Simulation summary

Crystal & System & Method & Remark & Result \\
\hline
Mg$_2$H$_2$O$_3$ & 2D sheet, +0.75% biaxial strain in its plane & GGA-PBEsol & - & thickness between the outermost atoms 6.426 Å; smallest first-neighbour distance of oxygen 0.968 Å; longest O–neighbour distance in the first coordination sphere 2.155 Å \\
NbNaCl$_6$ & 2D sheet, -3% biaxial strain in its plane & GGA-PBEsol & doubtful & thickness between the outermost atoms 9.426 Å; smallest first-neighbour distance of sodium 2.766 Å; longest Na–neighbour distance in the first coordination sphere 2.894 Å \\
HSnPS$_3$ & 2D sheet & GGA-PBEsol & - & thickness between the outermost atoms 5.330 Å; unit-cell parameter a 4.516 Å; length of lattice vector b 8.813 Å; average distance from the S site to its first coordination shell 2.036 Å \\
GaHO$_2$ & 2D sheet, on the lattice of AuHO2 & GGA-PBE & - & thickness between the outermost atoms 0.833 Å; mean bond length between the Ga site and its 4 nearest neighbours 1.961 Å \\
ZnH$_2$O$_2$ & 2D sheet & GGA-PBE & - & thickness between the outermost atoms 4.004 Å; unit-cell parameter a 3.237 Å; mean bond length between the Zn site and its 6 nearest neighbours 2.135 Å \\
NbOBrI & sheet, -1.5% biaxial strain in its plane & GGA-PBE & - & thickness between the outermost atoms 4.638 Å \\
Si$_3$H & 2D sheet, -1% biaxial strain in its plane & LDA & - & thickness between the outermost atoms 10.07 Å; smallest first-neighbour distance of hydrogen 1.507 Å; longest H–neighbour distance in the first coordination sphere 1.507 Å \\
C & 2D sheet, -0.5% uniaxial strain in its plane, at right angles to a shortest lattice vector & GGA-PBE & - & thickness between the outermost atoms 0.000 Å \\
H$_2$CdO$_2$ & 2D sheet, +1% biaxial strain in its plane & GGA-PBEsol & - & thickness between the outermost atoms 4.093 Å; smallest first-neighbour distance of cadmium 2.315 Å; longest Cd–neighbour distance in the first coordination sphere 2.315 Å \\
PdPtSe$_2$S$_2$ & 2D sheet, +0.8% biaxial strain in its plane & GGA-PBE & doubtful: the cell may not be fully relaxed & thickness between the outermost atoms 6.062 Å \\
CaH$_4$ZnO$_4$ & 2D sheet, -1% biaxial strain in its plane & GGA-PBE & - & thickness between the outermost atoms 4.158 Å; smallest first-neighbour distance of hydrogen 0.967 Å; longest H–neighbour distance in the first coordination sphere 0.969 Å \\
NbSeI$_2$ & 2D sheet & GGA-PBEsol & - & thickness between the outermost atoms 4.471 Å; unit-cell parameter a 5.047 Å; length of lattice vector b 7.486 Å; mean bond length between the Se site and its 2 nearest neighbours 2.527 Å \\
Ga$_3$N$_3$H$_2$ & 2D sheet & GGA-PBEsol & - & thickness between the outermost atoms 8.622 Å; unit-cell parameter a 3.171 Å; average distance from the N site to its first coordination shell 1.651 Å \\
ordered TiSe$_{0.25}$S$_{1.75}$ & 2D sheet, +1.5% uniaxial strain along a shortest lattice vector & GGA-PBEsol & - & thickness between the outermost atoms 3.036 Å \\